Simulation summary

Crystal & Space group & Theory & Remark & net magnetic moment μ [μB per atom] \\
\hline
LiCu2PS4 & Pmn21 & DFT (r2SCAN) & - & 0.00 \\
WMoSi4 & P4/mmm & DFT (r2SCAN) & - & 0.00 \\
Ba4PbMo5O10F20 & P1 & DFT (r2SCAN) & - & 0.00 \\
Ni4GaSi7 & P-43m & DFT (r2SCAN) & - & 0.00 \\
Cs2Ta2Te3S3 & Amm2 & r²SCAN+rVV10 & - & 0.00 \\
U2CuAu3 & Fmmm & DFT (r2SCAN) & - & 0.00 \\
Sc2NiAs & Pmmn & DFT (r2SCAN) & - & 0.00 \\
HfMo7N12 & Cm & DFT (r2SCAN) & - & 0.00 \\
Ca3GeS4 & Fmm2 & DFT (r2SCAN) & - & 0.00 \\
BaTa36Re10P4 & P4/mmm & r²SCAN+rVV10 & - & 0.00 \\
bismuth(III) phosphate & I41/a & DFT (r2SCAN) & - & 0.00 \\
Li47TcO23N & Pm & PBE0 & the magnetic order is undecided & 0.04 \\
In2V2O7 & Fd-3m & DFT (r2SCAN) & the magnetic order is undecided & 0.18 \\
Zr3C & P-3m1 & r²SCAN+rVV10 & - & 0.00 \\
Bi2(SeO4)3 & R-3 & DFT (r2SCAN) & - & 0.00 \\
K3MoO5 & P3m1 & r²SCAN+U & - & 0.00 \\
NaTcO2 & R-3m & DFT (r2SCAN) & the magnetic order is undecided & 0.50 \\
MgZnSe2 & P-4m2 & DFT (r2SCAN) & - & 0.00 \\
ZnGeN2 & Pca21 & DFT (r2SCAN) & - & 0.00 \\
discandium carbide & Fd-3m & DFT (r2SCAN) & - & 0.00 \\
KHf2As3 & P-3m1 & r²SCAN+rVV10 & - & 0.00 \\
calcium fluoride & P-62m & r²SCAN+rVV10 & - & 0.00 \\
Ta3Nb2V2S2 & I4/mmm & DFT (r2SCAN) & the magnetic order is undecided & 0.00 \\
BaZn2As2 & P-3m1 & DFT (r2SCAN) & - & 0.00 \\